Simulation summary

Q: What does PBE+D3(BJ) give for Si₂CGe (P4̄m2) (+2% biaxial strain in the (001) plane)?
A: The electronic DOS in a window of about ±0.2 eV centered on the Fermi energy is 0.150 states/eV per atom, the strain energy per atom is 6.814 meV atom⁻¹ and the average in-plane stress (tensile positive) is 3.421 GPa.

Q: What does DFT-LDA give for PbCuO₂ (P4/mmm)?
A: The electronic DOS in a window of about ±0.2 eV centered on the Fermi energy is 0.341 states/eV per atom and the mean Fermi velocity ⟨v_F⟩ is 4.679 10⁵ m/s.